{"formula": "clean anatase TiO₂(101)", "case": "F atom (in F5Mo; bonded to Mo; F-Mo 1.81 Å; one of 2 alike) of reacted MoF6 (split into F5Mo (on O and Ti) and F (on Ti)), coverage 0.86 per nm²", "xc": "r2SCAN ΔSCF on r2SCAN+rVV10 geometries", "remark": "not checked against measurements; other products may be lower; less sure, as electrons probably drifted into a level that the hole pulls down", "ΔBE(F 1s) vs. F bonded to Mo in MoF₆(g) [eV]": -1.89, "core-hole screening part of the F 1s CLS relative to F bonded to Mo in an isolated MoF₆ molecule [eV]": -1.56}
{"formula": "α-quartz SiO₂", "sg": "P3₂21, No. 154", "case": "F-on-O substitution adjacent to a C-on-Si substitution, charge +1, atom: F with 1 Si at 1.60 Å, part of the defect", "xc": "PBEsol ΔSCF on r2SCAN geometries", "remark": "such values missed their lab check, which had only other elements", "ΔEB(F 1s) relative to F_O (q = +1) [eV]": -2.70}
{"formula": "fluorinated m-HfO₂(-111) at a coverage of 18.3 F atoms nm⁻²", "case": "F atom (bonded to Hf of the surface) of reacted F2 (split into 2 × F (on Hf)), coverage 0.76 per nm²", "xc": "PBEsol ΔSCF on r2SCAN+rVV10 geometries", "remark": "not checked against measurements; the surface is metastable, as it has a lower form; other products may be lower", "F 1s binding energy shift relative to F bonded to F in gas-phase F₂ [eV]": -4.56}
{"formula": "wurtzite ZnO", "sg": "P63mc", "case": "F on O's site next to Sn on Zn's site, charge +1, atom: F with 3 Zn at 2.06 Å and 2 O at 2.64 to 2.65 Å, part of the defect", "xc": "PBEsol ΔSCF on r2SCAN geometries", "remark": "such values missed their lab check, which had only other elements", "ΔEB(F 1s) relative to F_O (q = +1) [eV]": -0.70}